Calculated properties

## bare β-Si3N4(0001), surface N atom (bonded to H and 2 Si; 0.3 Å below the adsorbate-free surface's top heavy atom) beside reacted iPrOH (split into C3H7O (on Si) and H (on N)), coverage 0.67 per nm²
r2SCAN on r2SCAN+rVV10 geometries results
remark: the surface is metastable, as it has a lower form; other products may be lower
atoms-in-molecules (AIM) charge on N in the ground state: -1.97 e
q_Bader(N) with the core hole (hole charge included): -1.54 e

## AlN (10-10) face with all top aluminum sites singly occupied by NH2 and all top nitrogen sites singly occupied by hydrogen, surface N atom (bonded to 2 H and Al, and to Sn of the adsorbate; donating an H bond to N; level with the adsorbate-free surface's top heavy atom) beside the adsorbed product of the step N-H* + Sn(NMe2)4 → N-Sn(NMe2)3* + HNMe2, θ = 1.08 nm⁻²
r2SCAN on r2SCAN+rVV10 geometries results
remark: the product may have lower forms
atoms-in-molecules (AIM) charge on N in the ground state: -1.58 e
q_Bader(N) with the core hole (hole charge included): -1.42 e

## hydroxylated monoclinic HfO2(-111), with 2.3 terminal OH and 2.3 bridging OH per nm², N atom (bonded to 2 C and Mo, and to Hf of the surface; one of 2 alike) of intact adsorbed Mo(NtBu)2(NMe2)2, coverage 0.57 per nm²
r2SCAN on r2SCAN+rVV10 geometries results
atoms-in-molecules (AIM) charge on N in the ground state: -1.25 e
q_Bader(N) with the core hole (hole charge included): -1.19 e
adsorbate Bader electron gain in the core-hole state (overstates charge transfer): 0.19
initial-state N 1s CLS range over like atoms (max − min): 0.15 eV

## (010)-oriented monoclinic ZrO2 between two (001)-oriented TiN electrodes with O added at an areal density of 5.5 nm⁻², N atom (bonded to 4 Ti at 1.94 to 2.29 Å and 1 La at 2.40 Å; bonded to the added La; 0.3 Å into the electrode from the electrode's outer plane) at La on Ti's site (0.6 Å outside the electrode's outer plane) in a stack
r2SCAN meta-GGA results
remark: one small model of the interface
nitrogen net charge from Bader partitioning of the ground-state density: -1.59 e

## germanium (100) surface in the 2×1 reconstruction with one hydrogen atom bonded to each dimer atom, N atom (in C6H18N3Ti; bonded to 2 C and Ti; one of 3 alike) of the adsorbed product of the step Ge-H* + Ti(NMe2)4 → Ge-Ti(NMe2)3* + HNMe2, θ = 0.78 nm⁻²
r2SCAN on r2SCAN+rVV10 geometries results
remark: the product may have lower forms
atoms-in-molecules (AIM) charge on N in the ground state: -1.26 e
q_Bader(N) with the core hole (hole charge included): -1.19 e
adsorbate Bader electron gain in the core-hole state (overstates charge transfer): 0.26

## bare cubic TaN(100), distorted, surface N atom (bonded to 2 Ta, and to C of the adsorbate; 0.8 Å above the adsorbate-free surface's top heavy atom) beside reacted CF2 (split into C (on N and Ta) and 2 × F (on Ta)), coverage 0.65 per nm²
r2SCAN on r2SCAN+rVV10 geometries results
remark: the thin slab distorts; the surface is metastable, as it has a lower form; other products may be lower
atoms-in-molecules (AIM) charge on N in the ground state: -1.32 e
q_Bader(N) with the core hole (hole charge included): -1.24 e

## gallium nitride, substitutional cadmium on the gallium site paired with substitutional fluorine on the nitrogen site, charge +1, atom: N with 3 Ga at 1.89 to 1.92 Å and 1 Cd at 2.13 Å, 2.1 Å from the defect
r2SCAN meta-GGA results
QTAIM atomic charge of N in the ground state: -1.57 e
change in N Bader charge relative to the perfect crystal: 0.04 e

## TiN(111), with a full layer of NH in the places of the next N, surface N atom (bonded to 2 H and 3 Ti; donating an H bond to Cl, donating an H bond to N; 0.2 Å above the adsorbate-free surface's top heavy atom) beside intact adsorbed AlCl3, coverage 1.08 per nm²
r2SCAN on r2SCAN+rVV10 geometries results
remark: an idealized termination; a bond of the surface opens
atoms-in-molecules (AIM) charge on N in the ground state: -1.51 e
q_Bader(N) with the core hole (hole charge included): -1.41 e